Computed values

Within r2SCAN with HSE06 band edges, La at the Sr position (La_Sr) in Sr2ZnS3 (space group Pnma) (4c site (0.08, 0.25, 0.21), most favorable growth conditions for this defect) (remark: further charges may be stable) is found to have an E_form at the VBM (q = +1) of -2.17 eV.